[PBE] ordered NbS₁.₅Se₀.₅ (P3m1) (remark: doubtful): density of states within about 0.4 eV of the Fermi energy = 0.686 states/eV per atom
[PBEsol] HfMoN₂ (P6̄m2), neutral V_Mo, 32-atom supercell: density of states within about 0.4 eV of the Fermi energy = 0.450 states/eV per atom
[PBEsol] Ti₄AlCN₂ (P3m1), Mn_Ti (site 6 of 8), doped with 12.5% manganese (remark: doubtful): lattice parameter along the a axis = 3.004 Å, length of lattice vector c = 22.74 Å, mean dopant–neighbour distance over the 6 closest atoms = 2.019 Å, relative change in volume per atom = -1.625 %
[r2SCAN] TiGeSi(100) slab (Fdd2), 4.9 Å thick layer: work function Φ = 4.73 eV